Calculated properties

At the r2SCAN+rVV10 level, the reaction Si-H* + SiH2(NMe2)2 → Si-SiH2(NMe2)* + HNMe2 (ligand exchange on a hydrogen-ended surface) on Si(100)-2×1 slab with the dangling bond of every dimer atom saturated by one H (1.18 nm² cell) shows a length of the new Si-Si bond in the product of 2.34 Å.